Relaxed structures from a DFT study of Sb substituting for Si at the coincidence interface of B20 CoSi(001) with N-terminated TiN(111)

They can include metastable forms and reference structures, such as a clean host or a free molecule. Learned potentials proposed many of the starting structures, and made any amorphous part.

A slab (Co72N60SbSi71Ti45, net moment 2.2 μB), relaxed in r2SCAN with the first 54 atoms held:
249
Lattice="8.7644 0 0 -4.3822 13.1466 0 0 0 33.54" pbc="T T F"
Ti 0.09 1.75 12.358
Ti 4.493 4.379 12.439
Ti 5.977 6.956 12.363
Ti 0.124 12.297 12.391
Ti 3.074 1.722 12.526
Ti 6.015 1.684 12.485
Ti -1.369 4.309 12.524
Ti 1.597 4.384 12.499
Ti 3.064 6.923 12.493
Ti 0.034 7.047 12.517
Ti 1.582 9.596 12.526
Ti 4.477 9.56 12.533
Ti -2.784 12.291 12.535
Ti -1.312 9.662 12.608
Ti 3.059 12.15 12.653
N 1.532 2.603 13.435
N 5.948 5.239 13.408
N 1.576 13.132 13.424
N 3.077 0.031 13.474
N 4.574 2.638 13.506
N 7.462 2.602 13.509
N 3.011 5.203 13.504
N 0.084 5.272 13.478
N 4.559 7.703 13.53
N 0.142 0.105 13.58
N -1.406 7.953 13.558
N 3.033 10.432 13.644
N 0.186 10.664 13.57
N 1.567 7.877 13.677
N -2.846 10.471 13.704
Co 2.188 0.262 15.104
Si 5.294 2.733 15.118
Si 1.304 2.799 15.143
Si 5.327 7.133 15.095
Co -2.133 9.058 15.113
Co 2.132 9.245 15.105
Si 0.887 11.247 15.142
Co 6.234 0.248 15.21
Si -0.209 4.94 15.222
Co 2.172 4.979 15.244
Co 6.237 5.01 15.233
Si 1.281 7.085 15.272
Si -3.098 11.272 15.275
Si 8.546 0.301 15.36
Co 7.627 2.656 15.5
Co 3.392 11.308 16.004
Si 4.17 0.264 16.083
Si 4.188 4.735 16.123
Si -0.113 9.065 16.114
Si 4.215 9.076 16.132
Co -0.956 6.961 16.166
Co 3.294 2.582 16.253
Co 3.347 6.999 16.317
Co -1.056 11.274 16.318
Sb 0.124 12.266 5.149
N 0.123 0.011 6.502
N 1.586 2.625 6.49
N 4.503 2.617 6.534
N 7.422 2.626 6.485
N 0.122 5.282 6.509
N 3.035 5.286 6.506
N 5.967 5.288 6.497
N -1.329 7.936 6.51
N 1.572 7.931 6.518
N 4.5 7.922 6.525
N 0.122 10.639 6.455
N -1.268 13.098 6.46
N 1.511 13.097 6.461
N -2.781 10.549 6.573
N 3.022 10.545 6.577
Ti 1.575 0.942 7.271
Ti 7.433 0.943 7.268
Ti 0.122 3.566 7.275
Ti 3.032 3.588 7.291
Ti 5.973 3.588 7.28
Ti -1.335 6.2 7.288
Ti 1.575 6.198 7.302
Ti 4.502 6.192 7.289
Ti -2.811 8.798 7.336
Ti 0.121 8.814 7.279
Ti 3.047 8.8 7.343
Ti 4.502 11.451 7.347
Ti 4.504 1.024 7.46
Ti -1.415 11.383 7.52
Ti 1.657 11.384 7.528
N 0.121 1.721 8.758
N 3.039 1.717 8.782
N 5.97 1.714 8.778
N -1.345 4.361 8.77
N 1.585 4.36 8.781
N 4.5 4.375 8.782
N 0.12 7.022 8.798
N 3.032 7.016 8.807
N 5.97 7.019 8.792
N 1.567 9.646 8.826
N 4.504 9.63 8.846
N -1.326 9.652 8.814
N -2.802 12.255 8.82
N 3.049 12.251 8.812
N 0.124 12.242 8.874
Ti 1.58 2.61 9.922
Ti 7.421 2.641 9.894
Ti 3.036 5.269 9.934
Ti 5.963 5.293 9.924
Ti 4.504 2.646 9.972
Ti 0.116 5.282 9.971
Ti -1.335 7.931 9.96
Ti 1.581 7.905 10.001
Ti 4.483 7.893 9.987
Ti 0.12 10.523 10.025
Ti -4.266 13.09 9.998
Ti -1.348 13.137 9.99
Ti 1.602 13.13 9.997
Ti -2.817 10.479 10.053
Ti 3.066 10.477 10.052
N 0.106 3.508 11.132
N 5.974 3.495 11.14
N 1.588 0.867 11.191
N 4.506 0.902 11.178
N 7.431 0.869 11.158
N 3.033 3.497 11.169
N -1.323 6.14 11.154
N 1.558 6.131 11.193
N 4.487 6.107 11.159
N -2.798 8.769 11.228
N 0.11 8.774 11.248
N -1.36 11.386 11.234
N 1.617 11.377 11.226
N 3.035 8.722 11.261
N 4.5 11.368 11.286
Co 1.008 1.595 17.077
Co 5.558 1.698 17.278
Si 6.506 3.893 17.301
Si 1.959 3.914 17.406
Co 1.143 6.013 17.41
Si -2.33 8.254 17.445
Co -3.236 10.38 17.395
Co 1.185 10.422 17.413
Si 2.045 12.641 17.382
Si -2.402 12.691 17.405
Co 5.55 6.05 17.459
Si 2.025 8.309 17.489
Si 7.747 1.695 18.057
Si -0.957 6.027 18.232
Si 3.406 1.665 18.255
Co 4.327 3.82 18.327
Si 3.412 6.06 18.331
Si -0.956 10.44 18.342
Si 3.385 10.484 18.256
Co -0.091 12.607 18.332
Co 4.274 12.583 18.309
Co -0.115 3.781 18.352
Co -0.087 8.192 18.353
Co 4.299 8.222 18.369
Co 6.48 0.38 19.543
Co 2.06 0.373 19.568
Si 1.199 2.475 19.606
Si 5.618 2.483 19.587
Co 2.077 4.723 19.583
Co 6.48 4.723 19.553
Co -2.3 9.126 19.611
Co 2.08 9.143 19.625
Si 1.217 6.874 19.663
Si 5.611 6.882 19.667
Si -3.174 11.277 19.652
Si 1.219 11.287 19.651
Si 4.22 0.32 20.449
Si 8.595 0.325 20.432
Co 3.339 2.545 20.481
Co 7.721 2.559 20.487
Si -0.153 4.688 20.459
Si 4.23 4.68 20.463
Co -1.025 6.924 20.52
Co 3.354 6.93 20.527
Si -0.158 9.075 20.488
Si 4.22 9.09 20.486
Co -1.027 11.324 20.528
Co 3.352 11.327 20.516
Co 1.154 1.624 21.78
Co 5.541 1.634 21.751
Si 2.034 3.863 21.832
Si 6.419 3.866 21.837
Co 1.16 6.008 21.796
Co 5.546 6.003 21.786
Si -2.344 8.261 21.849
Si 2.036 8.26 21.848
Co -3.226 10.406 21.801
Co 1.152 10.409 21.801
Si -2.352 12.643 21.844
Si 2.034 12.648 21.823
Si 3.406 1.68 22.643
Si 7.785 1.689 22.643
Co -0.104 3.824 22.703
Co 4.277 3.819 22.696
Si -0.975 6.064 22.652
Si 3.411 6.061 22.652
Co -0.104 8.216 22.718
Co 4.28 8.213 22.713
Si -0.978 10.46 22.674
Si 3.405 10.466 22.67
Co -0.108 12.593 22.697
Co 4.282 12.61 22.714
Co 6.464 0.381 23.93
Co 2.092 0.38 23.989
Co 2.094 4.755 23.968
Co 6.475 4.756 23.973
Co -2.291 9.145 23.988
Co 2.093 9.138 23.969
Si 1.197 2.503 24.051
Si 5.58 2.502 24.055
Si 1.209 6.897 24.053
Si 5.589 6.896 24.052
Si -3.187 11.288 24.072
Si 1.216 11.313 24.11
Si 4.263 0.321 24.858
Si 8.512 0.317 24.906
Co 3.334 2.544 24.861
Co 7.71 2.562 24.864
Si -0.159 4.7 24.857
Si 4.223 4.69 24.858
Co -1.045 6.918 24.864
Co 3.345 6.917 24.861
Si -0.167 9.078 24.87
Si 4.219 9.083 24.865
Co -1.053 11.316 24.894
Co 3.344 11.295 24.871
Co 1.212 5.989 26.143
Co 5.588 5.987 26.146
Co 1.191 1.612 26.151
Co 5.602 1.634 26.182
Co 1.19 10.306 26.157
Co -3.187 10.38 26.178
Si 2.085 3.843 26.417
Si 6.474 3.857 26.444
Si -2.306 8.227 26.416
Si 2.077 8.196 26.422
Si -2.344 12.62 26.446
Co -0.112 12.598 26.948
Si 3.437 1.637 27.033
Co -0.097 3.807 26.971
Co 4.271 3.796 26.982
Si -0.934 5.987 27.029
Si 3.445 5.991 27.028
Co -0.122 8.144 26.984
Co 4.27 8.158 26.978
Si -0.941 10.348 27.048
Si 3.39 10.339 26.983
Co 4.183 12.563 26.977
Si 7.812 1.668 27.055
